Calculated properties

Crystal  Symmetry  System  Functional  Remark  Result
α-quartz SiO2  P3221, #154  Au at an interstitial site (Au_i), net spin 1 μB at charge 0 and 0 μB at charge -1, in a metastable form at charge -1  r2SCAN + one-dimensional multiphonon theory with HSE06 coupling  one charge is never the lowest (negative U); such values missed their lab check badly, and real capture can be far faster  direct multiphonon capture cross-section at 300 K (electron capture at charge 0) 4.1e-17 cm²
I2 adsorbed on Si-terminated NiSi2(111)  -  -  r2SCAN+rVV10//rev-vdW-DF2  the same calculation in rev-vdW-DF2 missed its lab check on binding energies  harmonic free energy of adsorption at 10 Pa (200 °C) 0.20 eV; harmonic free energy of adsorption at 10 Pa (300 °C) 0.43 eV; harmonic free energy of adsorption at 10 Pa (400 °C) 0.66 eV
4H-SiC  P63mc, #186  complex of a Si-on-C antisite and F at an interstitial site (Si_C–F_i), 4H polytype, charge +1, Cs symmetry, local vibrational mode: the highest of 2, in a phonon gap  DFT (r2SCAN)  -  share of the mode's kinetic energy (on the defect's Si) 0.22; share of the mode's kinetic energy (on a nearby C, the higher in share of 2 such) 0.17; share of the mode's kinetic energy (on a nearby C, the lower in share of 2 such) 0.16; share of the mode's kinetic energy (on a Si 2.11 Å from the defect's Si, the higher in share of 2 such) 0.10; share of the mode's kinetic energy (on a Si 2.11 Å from the defect's Si, the lower in share of 2 such) 0.08; angle of the motion from the c axis (for the defect's Si) 90 degrees
grain boundary diffusion of P along the Σ5 (310)[001] symmetric tilt grain boundary in fcc Cu  -  -  DFT (PBEsol)  the same calculation in r2SCAN missed its lab check; may depend on the cell's width  activation energy including any defect formation (along [1-30]) 1.49 eV; activation energy in the easiest direction minus the bulk's -1.05 eV; activation energy in the easiest direction minus the bulk's, plus the segregation energy -1.75 eV
bare Ru(0001) surface  -  (1,3-cyclohexadiene)(p-cymene)ruthenium adsorbed, 1.01 nm² cell, gas at 10 Pa  transition-state theory on r2SCAN+rVV10  crowded by its periodic images; the adsorbed molecule has a nearly broken bond  log10 of the equilibrium fractional coverage by the intact molecule, ignoring reactions (250 °C) 0.0
NH3 binding to [Ir(H2O)6]³⁺ in water (giving [Ir(NH3)(H2O)5]³⁺ + H2O)  -  -  ωB97M-V/SMD//B3LYP-D4 with 12 explicit outer waters  this method missed its lab check; the method's mean absolute error on like measurements is 1.8 log units  log10 of the binding constant at 25 °C 12.0; standard Gibbs energy of reaction at 25 °C -68.7 kJ/mol
Ir_W in a-WSi2  -  mean over sites  DFT (r2SCAN)  not checked against measurements; a learned potential made the glass; sites were chosen for an easy hop of the host's atom  binding energy to a neighbouring W vacancy (positive if they attract) 0.51 eV; barrier to hop into a neighbouring W vacancy 1.95 eV; activation energy of the vacancy hop relative to W's own (barrier difference less binding) -0.92 eV
clean Si(001)-(2×1)  -  reaction SiH2Cl2(g) → SiHCl2* + H* (dissociative adsorption) at facing atoms of two dimer rows (bare Si and bare Si), 2.36 nm² cell  HSE06-D3(BJ)//r2SCAN+rVV10  not checked against measurements  adsorption energy before reaction (negative if bound) -0.62 eV
gas-phase dissociation Ta(NtBu)(NEt2)3 → Ta(NtBu)(NEt2)2 + NEt2  -  -  PBE0-D3(BJ)//ωB97X-D3(BJ)  not checked against measurements  bond dissociation energy at 0 K 3.86 eV
InGaZnO4 in the amorphous state  -  O atom (bonded to 2 In and 1 Ga; 2.97 Å from the defect) at an O vacancy (charge +2; the missing O was bonded to 1 In and 3 Zn; nearest metals Zn at 2.0 Å, Zn at 2.1 Å, In at 2.3 Å, Zn at 2.6 Å and In at 3.2 Å)  DFT (r2SCAN)  such values missed their lab check; a learned potential made the glass; the sign means little, as η is near 1  quadrupole coupling C_Q of ¹⁷O -3.73 MHz; field-gradient asymmetry η 0.99
polar orthorhombic (Pca2_1) Hf0.5Zr0.5O2, Al on 6.25% of cation sites, compensating O vacancies on 1.56% of O sites, uncompensated O vacancies on 3.12% of O sites  -  stress-free, one quasi-random Hf15Zr15Al2O61 cell, uniform polarization reversal with the polar and spacer layers swapping roles  DFT (PBEsol)  not checked against measurements; an electronic state is unsure  energy of the reversed state relative to the start, with the dopants left in place 47.8 meV per formula unit; spontaneous polarization (half the charge switched along c) 46.9 μC/cm²
the reaction AlH3(N(CH3)3)* → AlH3* + N(CH3)3* on Al/Sc-terminated Al3Sc(111)  -  -  rev-vdW-DF2  it probably has a faster way to split  Al-N distance in the transition state (breaking bond) 3.50 Å; magnitude of the transition state's imaginary frequency (rigid slab) 46 cm-1; net Bader charge on the adsorbate in the transition state -0.65 e; zero-point correction to the forward barrier -0.07 eV